According to GGA-PBEsol, orthorhombic InSnO3Br in Pmmm (+1.6% isotropic strain within the (001) plane) has a longest distance from In to its first shell of neighbours of 2.000 Å and a strain normal to the (001) plane of -0.427 %. According to GGA-PBE, InGa3PAs3 in Pmm2 (+1.5% uniaxial strain along [010]) has a longest distance from In to its first shell of neighbours of 2.659 Å and a mean transverse strain of -0.346 %. According to r2SCAN+D3(BJ), monoclinic In3TeSeS in Cm (under 1.5 GPa) has a longest distance from In to its first shell of neighbours of 2.814 Å and a change in volume of -5.863 %. According to GGA-PBEsol, monoclinic ordered In0.375Ga0.625N in Pm (+0.5% isotropic strain within the (001) plane) has a longest distance from In to its first shell of neighbours of 2.174 Å and a strain normal to the (001) plane of -0.372 %. At the rev-vdW-DF2 level, monoclinic ordered In0.5Ga0.5ClBr in C2/m (+1% isotropic strain within the (100) plane) shows a longest distance from In to its first shell of neighbours of 3.739 Å and a strain normal to the (100) plane of -1.078 %. At the GGA-PBEsol level, orthorhombic InCl in Cmcm (uniaxially strained by -1.2% along [010]) shows a longest distance from In to its first shell of neighbours of 3.335 Å and a mean transverse strain of 0.334 %. According to GGA-PBE, orthorhombic ordered In0.5Ga0.5P0.5As0.5 in Pmm2 (+1.5% isotropic strain within the (001) plane) has a longest distance from In to its first shell of neighbours of 2.644 Å and a strain normal to the (001) plane of -1.405 %. According to GGA-PBEsol, orthorhombic InBi in Pmmn has a longest distance from In to its first shell of neighbours of 3.371 Å. According to GGA-PBE, orthorhombic ordered In0.5Ga0.5P0.5Sb0.5 in Pmm2 has a longest distance from In to its first shell of neighbours of 2.802 Å. According to GGA-PBEsol, monoclinic In5Al2N7 in C2 (-1.6% isotropic strain within the (001) plane) has a longest distance from In to its first shell of neighbours of 2.156 Å and a strain normal to the (001) plane of 1.645 %. According to r²SCAN, monoclinic Au9InSn2 in P2 (+1.2% isotropic strain within the (001) plane) has a longest distance from In to its first shell of neighbours of 3.134 Å and a strain normal to the (001) plane of -1.848 %. According to GGA-PBEsol, orthorhombic In4O4SSe in Pmmm (+1% isotropic strain within the (001) plane) has a longest distance from In to its first shell of neighbours of 2.233 Å and a strain normal to the (001) plane of -0.745 %. At the GGA-PBE level, monoclinic ScCu2InO4 in P2/m (-1% isotropic strain within the (001) plane) shows a longest distance from In to its first shell of neighbours of 2.222 Å and a strain normal to the (001) plane of 0.609 %. At the GGA-PBE level, monoclinic In3Ag5O4 in C2/m (under 4 GPa) shows a longest distance from In to its first shell of neighbours of 2.342 Å and a change in volume of -7.908 %. At the GGA-PBEsol level, In3AlP2As2 in Cm (+2% biaxial strain in the (001) plane) shows a longest distance from In to its first shell of neighbours of 2.663 Å and a strain normal to the (001) plane of -1.804 %. According to GGA-PBE, Ag5InSn2 in Pmm2 (+0.8% biaxial strain in the (010) plane) has a longest distance from In to its first shell of neighbours of 3.291 Å and a strain normal to the (010) plane of -1.048 %. According to GGA-PBE, monoclinic In2GaSb3 in Pm (uniaxially strained by -1.5% along [001]) has a longest distance from In to its first shell of neighbours of 2.873 Å and a mean transverse strain of 0.373 %. According to r²SCAN, monoclinic ordered In0.75Ga0.25P in Cm (uniaxially strained by +0.5% along [001]) has a longest distance from In to its first shell of neighbours of 2.584 Å and a mean transverse strain of -0.123 %. According to GGA-PBEsol, monoclinic In2GeSiO7 in Cm (-1% isotropic strain within the (001) plane) has a longest distance from In to its first shell of neighbours of 2.284 Å and a strain normal to the (001) plane of 1.034 %. According to GGA-PBEsol, monoclinic Na5InS4 in P21/m (+0.75% isotropic strain within the (010) plane) has a longest distance from In to its first shell of neighbours of 2.492 Å and a strain normal to the (010) plane of -0.643 %. According to GGA-PBEsol, orthorhombic Au2Ag3In3 in Pmm2 has a longest distance from In to its first shell of neighbours of 3.146 Å. At the PBE+D3(BJ) level, InB3N3As in Pmm2 (at 0.5 GPa) shows a longest distance from In to its first shell of neighbours of 2.214 Å and a change in volume of -3.449 %. At the GGA-PBE level, monoclinic InCu7O4 in C2/m (uniaxially strained by +0.5% along [001]) shows a longest distance from In to its first shell of neighbours of 2.545 Å and a mean transverse strain of -0.234 %. According to GGA-PBE, triclinic YIn2Ga9N12 in P1 (+3% isotropic strain within the (010) plane) has a longest distance from In to its first shell of neighbours of 2.225 Å and a strain normal to the (010) plane of -2.106 %. At the GGA-PBE level, monoclinic Ni2InSb in P21 (under 8 GPa) shows a longest distance from In to its first shell of neighbours of 3.180 Å and a change in volume of -6.864 %. At the r²SCAN level, monoclinic In5GaAs6 in Cm (+1.2% isotropic strain within the (001) plane) shows a longest distance from In to its first shell of neighbours of 2.683 Å and a strain normal to the (001) plane of -0.672 %. At the LDA level, In4PAs2Sb in Pm (-3% uniaxial strain along [010]) shows a longest distance from In to its first shell of neighbours of 2.763 Å and a mean transverse strain of 0.837 %. At the GGA-PBE level, orthorhombic In3AsSb2 in Imm2 (uniaxially strained by +1.5% along [100]) shows a longest distance from In to its first shell of neighbours of 2.875 Å and a mean transverse strain of -0.440 %. At the GGA-PBE level, orthorhombic ordered Sc0.6In0.2Al0.2N in Imm2 (+1.5% isotropic strain within the (001) plane) shows a longest distance from In to its first shell of neighbours of 2.322 Å and a strain normal to the (001) plane of -0.705 %. At the GGA-PBE level, orthorhombic Ag5CuIn2 in Pmm2 shows a longest distance from In to its first shell of neighbours of 3.030 Å. At the r²SCAN level, In4GaAlAs6 in Cm (at 3 GPa) shows a longest distance from In to its first shell of neighbours of 2.598 Å and a change in volume of -4.226 %. According to GGA-PBEsol, orthorhombic In2NP in Pmc21 has a longest distance from In to its first shell of neighbours of 2.220 Å.